Calculated properties

## KCrUO<sub>6</sub> in P2<sub>1</sub>/c, No. 14
r²SCAN+U results
electrons per atom (filled shells, K 3p): 6.0
band centre from the valence band top (filled shells, K 3p): -11.93 eV
electrons per atom (filled shells, Cr 3d): 3.9
band centre from the valence band top (filled shells, Cr 3d): -4.02 eV
electrons per atom (filled shells, U 6d): 1.7
band centre from the valence band top (filled shells, U 6d): -3.85 eV

## NiSbF5 in P-1
r²SCAN+U results
electrons per atom (filled shells, Ni 3d): 8.1
band centre from the valence band top (filled shells, Ni 3d): -1.98 eV
electrons per atom (filled shells, Sb 5s): 1.7
band centre from the valence band top (filled shells, Sb 5s): -5.26 eV
electrons per atom (filled shells, Sb 5p): 1.1
band centre from the valence band top (filled shells, Sb 5p): -3.93 eV

## LaCo<sub>3</sub>O<sub>6</sub> in C2/m, No. 12
r²SCAN+U results
electrons per atom (filled shells, La 5d): 1.0
band centre from the valence band top (filled shells, La 5d): -3.79 eV
electrons per atom (filled shells, La 4f): 0.2
band centre from the valence band top (filled shells, La 4f): -2.39 eV
electrons per atom (filled shells, Co 3d): 7.2
band centre from the valence band top (filled shells, Co 3d): -2.00 eV

## Ba<sub>2</sub>Au<sub>4</sub>Ge<sub>3</sub>Si in P-4m2, No. 115
r2SCAN meta-GGA results
electrons per atom (filled shells, Ba 5p): 6.0
band centre from the Fermi level (filled shells, Ba 5p): -13.35 eV
electrons per atom (filled shells, Au 5d): 9.6
band centre from the Fermi level (filled shells, Au 5d): -4.99 eV
electrons per atom (filled shells, Ge 4s): 1.7
band centre from the Fermi level (filled shells, Ge 4s): -8.34 eV

## CaYNi<sub>2</sub>Si<sub>4</sub> in Amm2, No. 38
r2SCAN meta-GGA results
electrons per atom (filled shells, Y 4d): 2.3
band centre from the Fermi level (filled shells, Y 4d): -2.92 eV
electrons per atom (filled shells, Ni 3d): 8.9
band centre from the Fermi level (filled shells, Ni 3d): -2.56 eV
electrons per atom (filled shells, Si 3p): 3.1
band centre from the Fermi level (filled shells, Si 3p): -3.56 eV

## WMoB2 in Amm2
r2SCAN meta-GGA results
electrons per atom (filled shells, W 5d): 4.9
band centre from the Fermi level (filled shells, W 5d): -4.17 eV
electrons per atom (filled shells, Mo 4d): 5.2
band centre from the Fermi level (filled shells, Mo 4d): -3.97 eV
electrons per atom (filled shells, B 2p): 2.5
band centre from the Fermi level (filled shells, B 2p): -5.84 eV

## Sc<sub>2</sub>AlSnC in P4/mmm, No. 123
r2SCAN meta-GGA results
electrons per atom (filled shells, Sc 3d): 1.9
band centre from the Fermi level (filled shells, Sc 3d): -2.77 eV
electrons per atom (filled shells, Al 3p): 1.9
electrons per atom (filled shells, Sn 5s): 1.4
band centre from the Fermi level (filled shells, Sn 5s): -8.23 eV
electrons per atom (filled shells, Sn 5p): 3.2

## Sr<sub>2</sub>Pt<sub>7</sub>Al<sub>12</sub> in P-6, No. 174
r2SCAN meta-GGA results
electrons per atom (filled shells, Pt 5d): 9.1
band centre from the Fermi level (filled shells, Pt 5d): -4.17 eV
electrons per atom (filled shells, Al 3p): 2.2
band centre from the Fermi level (filled shells, Al 3p): -3.90 eV

## K<sub>4</sub>LaNp<sub>3</sub>S<sub>8</sub> in R-3m, No. 166
r²SCAN+rVV10 results
electrons per atom (filled shells, Np 5f): 4.2
band centre from the valence band top (filled shells, Np 5f): -0.67 eV
electrons per atom (filled shells, S 3p): 4.8
band centre from the valence band top (filled shells, S 3p): -3.18 eV

## Zr<sub>2</sub>NiPt in Amm2, No. 38
r2SCAN meta-GGA results
electrons per atom (filled shells, Zr 4d): 3.0
band centre from the Fermi level (filled shells, Zr 4d): -2.47 eV
electrons per atom (filled shells, Ni 3d): 8.8
band centre from the Fermi level (filled shells, Ni 3d): -2.17 eV
electrons per atom (filled shells, Pt 5d): 8.8
band centre from the Fermi level (filled shells, Pt 5d): -4.39 eV

## Pd<sub>2</sub>GeAs in Pmc2<sub>1</sub>, No. 26
r2SCAN meta-GGA results
electrons per atom (filled shells, Pd 4d): 9.2
band centre from the Fermi level (filled shells, Pd 4d): -3.90 eV
electrons per atom (filled shells, Ge 4s): 1.6
band centre from the Fermi level (filled shells, Ge 4s): -8.84 eV
electrons per atom (filled shells, Ge 4p): 2.6
band centre from the Fermi level (filled shells, Ge 4p): -3.98 eV

## LaWFe<sub>11</sub> in Imm2, No. 44
r2SCAN meta-GGA results
electrons per atom (filled shells, Fe 3d): 6.7
band centre from the Fermi level (filled shells, Fe 3d): -2.50 eV

## Ac<sub>2</sub>AlN<sub>3</sub> in Cmce, No. 64
r2SCAN meta-GGA results
electrons per atom (filled shells, N 2p): 4.1
band centre from the valence band top (filled shells, N 2p): -1.66 eV

## ScNi6In6 in Immm
r2SCAN meta-GGA results
electrons per atom (filled shells, Sc 3d): 1.9
band centre from the Fermi level (filled shells, Sc 3d): -1.99 eV
electrons per atom (filled shells, Ni 3d): 8.9
band centre from the Fermi level (filled shells, Ni 3d): -1.75 eV
electrons per atom (filled shells, In 5s): 1.2
band centre from the Fermi level (filled shells, In 5s): -6.03 eV

## Sc<sub>3</sub>NiCu<sub>2</sub> in Cmmm, No. 65
r2SCAN meta-GGA results
electrons per atom (filled shells, Sc 3d): 2.0
band centre from the Fermi level (filled shells, Sc 3d): -1.98 eV
electrons per atom (filled shells, Ni 3d): 8.9
band centre from the Fermi level (filled shells, Ni 3d): -2.04 eV
electrons per atom (filled shells, Cu 3d): 9.7
band centre from the Fermi level (filled shells, Cu 3d): -3.39 eV

## Al<sub>2</sub>CrO<sub>5</sub> in Cmcm, No. 63
r²SCAN+U results
electrons per atom (filled shells, Al 3p): 0.6
band centre from the valence band top (filled shells, Al 3p): -4.45 eV
electrons per atom (filled shells, Cr 3d): 3.9
band centre from the valence band top (filled shells, Cr 3d): -3.24 eV
electrons per atom (filled shells, O 2p): 5.1
band centre from the valence band top (filled shells, O 2p): -3.38 eV